Task: estimate the HSE06 result for CsRbTlSb (Imm2).
Answer: calculated minimum vertical band gap 1.015 eV

Task: estimate the HSE06 result for the (010) face of ZnSe (#59) (12.3 Å film).
Answer: calculated minimum vertical band gap 2.705 eV
Experimentally, bulk ZnSe (F-43m) has a band gap of 2.8 eV (bulk).

Q: What does PBEsol give for the (100) face of Cs5F4Cl (#12) (12.5 Å film)?
A: The calculated minimum vertical band gap is 3.988 eV.

Task: estimate the HSE12s result for GaCdCuS3 (#8).
Answer: calculated minimum vertical band gap 1.635 eV

Task: estimate the HSE06 result for the (100) surface of AgGaS2 (Pmn21) (5.8 Å film).
Answer: calculated minimum vertical band gap 2.907 eV
Measurements on bulk AgGaS2 (I-42d) find a band gap of 2.73 eV.

Q: What does rMS-RPBEl give for a sheet of In2Ga4Te3Se3 (Cm) (1 layer)?
A: The calculated minimum vertical band gap is 1.609 eV.

Q: What does HSE12 give for the (001) face of orthorhombic perovskite ScYO3 (8.1 Å film)?
A: The calculated minimum vertical band gap is 5.537 eV.

Task: estimate the HSEsol result for the (010) surface of Cu2HgSiSeTe3 (Cm) (8.5 Å film) (remark: doubtful: the cells may differ in a second way, such as a distortion that only some of them made, so their differences needn't come from the stated change).
Answer: calculated minimum vertical band gap 1.787 eV

Q: What does HISS give for a thin (100)-oriented layer of BiCdBaF (about 9 Å thick (on the ordered crystal's own axes), with As for the outermost Bi)?
A: The calculated minimum vertical band gap is 1.170 eV.

Task: estimate the HISS result for a thin (010)-oriented layer of TiInAgS3 (about 8 Å thick (on the ordered crystal's own axes), with Li for the outermost In).
Answer: calculated minimum vertical band gap 1.152 eV

Task: estimate the HSE06 result for the (11-20) surface of CdZn3S2Te2 (P3m1) (4.1 Å film).
Answer: calculated minimum vertical band gap 3.387 eV

Task: estimate the r2SCAN result for the (001) face of barite (BaSO4) (3.6 Å film).
Answer: calculated minimum vertical band gap 5.170 eV

Task: estimate the r2SCAN result for Na5HCl4 (#139).
Answer: calculated minimum vertical band gap 5.076 eV

Q: What does HSE06 give for the (11-20) surface of Cs2Rb2HgBi2 (R-3m) (9.5 Å film)?
A: The calculated minimum vertical band gap is 0.644 eV.

Task: estimate the PBEsol result for the (001) face of KAs (#19) (17.3 Å film).
Answer: calculated minimum vertical band gap 0.871 eV

Task: estimate the sX-LDA result for SnCdNaKS4 (#82).
Answer: calculated minimum vertical band gap 2.576 eV and mh* (harmonic average over directions) 0.879 mₑ

Q: What does evGW0@r2SCAN give for a 2D sheet of gray As (#166) (2 layers)?
A: The calculated minimum vertical band gap is 2.782 eV.
Experiment gives bulk As (black arsenic, Cmce) a band gap of 0.3 eV (direct, bulk).

Q: What does HISS give for a sheet of YGaI4 (C2/m) (1 layer)?
A: The calculated minimum vertical band gap is 2.437 eV and the mh* (harmonic average over directions) is 0.627 mₑ.

Task: estimate the HSE06 result for the (100) surface of RbNa2Bi (Pmmn) (10.9 Å film).
Answer: calculated minimum vertical band gap 0.706 eV

Task: estimate the HSEsol result for the (110) face of CdLiBO3 (#2) (8.8 Å film).
Answer: calculated minimum vertical band gap 3.904 eV

Q: What does r2SCAN give for the (010) surface of CsHgFCl2 (P21/m) (11.2 Å film)?
A: The calculated minimum vertical band gap is 3.060 eV.

Task: estimate the HSE06 result for the (010) face of HgCd3MgTe5 (#8) (4.6 Å film).
Answer: calculated minimum vertical band gap 2.692 eV

Task: estimate the HSEsol+SOC result for the (010) surface of BaHOBr (Pnma) (6.5 Å film).
Answer: calculated minimum vertical band gap 5.265 eV

Task: estimate the sX-LDA result for the (010) face of HgMgS2 (#8) (8.2 Å film).
Answer: calculated minimum vertical band gap 2.442 eV

Task: estimate the HISS result for the (100) face of CdAs2 (#33) (10.3 Å film).
Answer: calculated minimum vertical band gap 2.155 eV

Q: What does HSE06+D3 give for a 2D sheet of Hf3S3Se2Te (#8) (1 layer)?
A: The calculated minimum vertical band gap is 0.887 eV.

Q: What does PBEsol give for the (100) face of GaIn4NAs4 (#82) (13.6 Å film)?
A: The calculated minimum vertical band gap is 0.517 eV.

Q: What does HSEsol give for a thin (11-20)-oriented layer of ZnHgS2 (about 8 Å thick (on the ordered crystal's own axes))?
A: The calculated minimum vertical band gap is 2.344 eV.

Q: What does HSE06 give for the (001) face of TiCaF6 (#225) (4.1 Å film)?
A: The calculated minimum vertical band gap is 6.907 eV.

Q: What does HSE06 give for the (110) face of GaFrSSe (#2) (10.6 Å film)?
A: The calculated minimum vertical band gap is 3.470 eV.

Task: estimate the WC result for the (001) face of PdAsS (#198) (11.8 Å film) (remark: doubtful: the gap is so narrow that the bands may be crossed or inverted).
Answer: calculated minimum vertical band gap 0.207 eV

Q: What does TASK give for the (010) face of Al2InAsSb2 (#44) (19.4 Å film)?
A: The calculated minimum vertical band gap is 1.932 eV.